Simulation summary

an ordered ErTe0.5S0.5(01-12) slab (space group R3m) was studied in r2SCAN (remark: on the Er side of (01−12), nearest to Er), where its ΔE‡_diss from H2(g) (r²SCAN) equals 0.034 eV.